With TASK, we obtain for BaAuO4 (P-1) (remark: doubtful) a directional harmonic mean hole mass ⟨1/m<sub>h</sub>*⟩⁻¹ of 2.527 m_e.
With DFT (PBEsol), we obtain for monoclinic Ag1 Ba1 Bi1 S2 Se1 (Pm) a G<sub>Hill</sub> of 22.33 GPa, a VRH Young's modulus of 57.31 GPa, an ω<sub>max</sub>(Γ) of the simulation cell of 245.1 1/cm, a mixing energy relative to BaAgBiSe<sub>3</sub> and BaAgBiS<sub>3</sub> in the P21/m structure of 11.66 meV atom⁻¹, a ν<sub>VRH</sub> of 0.283 and a longitudinal sound velocity v<sub>l</sub> (polycrystalline) of 3.432 km s⁻¹.